the samarium vanadium oxide Sm3VO7 in No. 14 (temperature: 300) was studied in r²SCAN, where its lattice thermal conductivity along c at 300 K by the Boltzmann equation in r2SCAN equals 3.29 W/(m K).
Within r2SCAN+rVV10, In4ON3 in P-43m is found to have a density of 6.78 g/cm³, an energy above competing phases of 107 meV/atom, a cohesive energy of 3.88 eV/atom and a states at Fermi level of 0.15 per eV per atom.
the lithium beryllium phosphide LiBeP in No. 186 was studied in r²SCAN, where its net moment equals 0.00 μB/atom.
Within ensemble Monte Carlo (on r2SCAN's valleys corrected by HSE06), Cd2S2Se6Si3 in No. 3 (bands: hse06, direction: fastest, kelvin: 300, field: 100, length: 50) is found to have a maximum drift velocity of electrons of 1.07 10⁷ cm/s, a field at which electrons reach 90% of their maximum velocity of 95 kV/cm, a field at the electrons' peak velocity of 150 kV/cm, a fall of the electrons' velocity between the field of its maximum and twice that field of 21 %, a drift velocity of electrons at 100 kV/cm of 0.98 10⁷ cm/s and a mean energy of electrons at 100 kV/cm of 0.107 eV.
Within r²SCAN, Cr2Mn3As3 in I4/mmm is found to have a net moment of 0.56 μB/atom.
Within HSE, Be2GeN4Si in No. 115 is found to have a volume of 8.7 Å³/atom.
A (001)-oriented surface of As8Ga9N in No. 1 was studied in r2SCAN+rVV10, where its surface energy equals 1.02 J/m2.
Within r2SCAN+rVV10, Cd4S3Se in No. 115 is found to have a net moment of 0.00 μB/atom.